Simulation summary

DFT-r2SCAN gives Hᵢ in ZB GaAs (q = +1) a distance between H and its nearest As neighbour of 1.54 Å, a distance between H and its nearest Ga neighbour of 1.85 Å, a hydrogen–gallium separation for the 2nd through 4th closest neighboring gallium atoms of 3.16 Å and a hydrogen–arsenic separation for the 2nd through 4th closest neighboring arsenic atoms of 3.23 Å. DFT-HSE06 gives Hᵢ in cubic BAs (q = -1) (remark: from a small supercell, whose images affect the defect strongly) a 4th to 6th shortest H–As interatomic distance of 2.49 Å and a radial spring constant between hydrogen and the 4th to 6th closest arsenic atoms of 0.7 eV/Å².